crystal & symmetry & functional & cell volume per atom [Å³ per atom] \\
\hline
Fe₃RuAl₈ & Immm, #71 & r2SCAN & 13 \\